DFT results

| crystal | symmetry | system | lab value | method | remark | result |
|---|---|---|---|---|---|---|
| LaCoNiAs2 | I-4m2 | (100) surface, 8.1 Å film | - | r2SCAN meta-GGA | - | magnetic moment 0.24 μB/atom |
| monoclinic platinum palladium sulfide PtPdS₄ | P2₁/c, monoclinic | neutral Pt antisite on the Pd site (Pt_Pd), 24-atom cell, μ_i = μ_i(pure element) | - | DFT-LDA | doubtful: it includes the strain energy of another functional's geometry | formation energy 0.06 eV |
| tetragonal Ta₅W₄Mo intermetallic | P4/mmm, tetragonal | (101) slab, t_film = 12.6 Å | - | BEEF-vdW | - | N(E) within ~0.2 eV of E_F 0.740 states/eV per atom |
| orthorhombic AcBr₂I | Cmcm, orthorhombic | neutral Br-site vacancy (V_Br), 24-site supercell | - | DFT-LDA | - | net μ_spin per cell 0.998 μ_B; highest spin moment of any atom 0.084 μ_B |
| rhombohedral Al₄As₃Ga₃P₄ | R3m, rhombohedral | S-on-P substitution (S_P) (site 2 of 4), site fraction 1/12 | - | r2SCAN+rVV10 | doubtful | net μ_spin per cell 0.255 μ_B; highest spin moment of any atom 0.017 μ_B |
| monoclinic AgGaP₂S₆ | C2, monoclinic | - | - | MACE-MPA-0+D3(BJ) (machine-learned potential) | - | bulk elastic modulus 35 GPa |
| (11-20) rhombohedral molybdenum gallium carbide Mo₂GaC surface | R3m, rhombohedral | t_film = 6.0 Å | - | HSE12 | - | work function 3.82 eV |
| (101) tetragonal yttrium germanide Y₃Ge₂ surface | P4/mbm, tetragonal | t_film = 7.3 Å | - | HSE06 hybrid DFT | - | N(E) within ~0.2 eV of E_F 0.637 states/eV per atom |
| orthorhombic vanadium ruthenium germanide V₁₂RuGe₃ | Pmmm, orthorhombic | neutral vanadium antisite on the Ge site (site 1 of 2), 32-site supercell | - | vdW-DF-C09 | - | N(E) within ~0.4 eV of E_F 0.968 states/eV per atom |
| tetragonal Au₂Cu₂Sn intermetallic | I4mm, tetragonal | - | - | DFT (PBEsol) | - | N(E) within ~0.4 eV of E_F 0.294 states/eV per atom |
| cubic ZrIr₂Zn intermetallic | Fm-3m, cubic | neutral Zn antisite on the Ir site (Zn_Ir), 32-atom cell, μ_i = μ_i(pure element) | - | r2SCAN+SOC | - | formation energy 1.18 eV |
| tetragonal CoNi₃Cu₂ intermetallic | P4mm, tetragonal | (110) slab, t_film = 3.5 Å | - | DFT-LDA | doubtful: it includes the strain energy of another functional's geometry | surface energy σ 2.90 J/m^2 |
| A15 AlV₃ | - | Re-on-Al substitution (Re_Al), dopant: Re, 12.5% | - | DFT (PBEsol) | - | N(E) within ~0.4 eV of E_F 1.325 states/eV per atom |
| NaAuC2 | P4/mmm | (110) surface, 5.3 Å film | - | HSEsol | - | VBM depth below vacuum 6.31 eV |
| orthorhombic silica | Ibam, orthorhombic | Sn-on-Si substitution (Sn_Si) (site 2 of 2), site fraction 1/12 | undoped SiO2 (phase not stated): band gap 9.0 eV (300 K) | rev-vdW-DF2 | - | calculated widest band gap in the vicinity of the Fermi level 4.188 eV; calculated E_LUMO − E_HOMO 4.188 eV |
| orthorhombic rhodium germanide Rh₂Ge | Pnma, orthorhombic | - | - | r2SCAN+SOC | doubtful: it includes the strain energy of another functional's geometry | enthalpy of formation -0.46 eV/atom |